[GGA-PBEsol] Cu3LaO12Ru4 (Im-3): average DOS within approximately ±0.4 eV of the Fermi level = 0.772 states/eV per atom
[BEEF-vdW] As2BiLuSbY3 (Pm) (remark: doubtful: it includes the strain energy of another functional's geometry): heat of formation = -1.19 eV atom⁻¹
[MS1] AlGaSSe2 (Cc): calculated largest gap near E_F = 2.784 eV, calculated energy separation between the highest filled and lowest empty states = 2.784 eV
[GW (G₀W₀@r2SCAN)] Zn2ZrTiSn2O10 (Cm): calculated band gap E_g = 4.76 eV